{"formula": "amorphous In₂O₃ (a-In₂O₃)", "case": "O atom (bonded to 4 In at 2.17 to 2.30 Å), quenched structure 5, no defects", "xc": "DFT-r2SCAN", "remark": "such values missed their lab check; a learned potential made the glass", "quadrupole coupling C_Q of ¹⁷O [MHz]": 2.00, "field-gradient asymmetry η": 0.58}
{"formula": "amorphous In-Ga oxide (In:Ga = 2:1)", "case": "O atom (bonded to 3 In at 2.07 to 2.11 Å), defect-free, quenched sample 6", "xc": "DFT-r2SCAN", "remark": "such values missed their lab check; a learned potential made the glass", "quadrupole coupling C_Q of ¹⁷O [MHz]": 2.81, "field-gradient asymmetry η": 0.49}
{"formula": "amorphous multicomponent oxide with In, Ga and Zn cations in a mole ratio of 1:1:4", "case": "O atom (bonded to 1 In, 2 Ga and 1 Zn at 1.86 to 2.17 Å), quenched structure 6, no defects", "xc": "HSE06 on r2SCAN geometries", "remark": "such values missed their lab check; a learned potential made the glass", "quadrupole coupling C_Q of ¹⁷O [MHz]": -2.44}
{"formula": "amorphous GaZnO_x (Ga/Zn = 1/1)", "case": "O atom (bonded to 2 Ga and 2 Zn; to 2 Ga and 1 Zn without the defect; 3.30 Å from the defect) at interstitial H (charge +1; as a hydroxyl; nearest metals Ga at 2.4 Å, Zn at 2.6 Å, Zn at 2.6 Å, Ga at 2.6 Å and Zn at 2.7 Å)", "xc": "LAK on r2SCAN geometries", "remark": "such values missed their lab check; a learned potential made the glass", "quadrupole coupling C_Q of ¹⁷O [MHz]": 3.15}